Calculations on rodolicoite (iron phosphate) with PBE0 (remark: not the ground state) yield a theoretical band-gap energy of 4.77 eV.
Calculations on NbVO5 (space group Cm) (-1.6% biaxial strain in the (001) plane) with DFT-PBEsol yield a theoretical band-gap energy of 1.71 eV.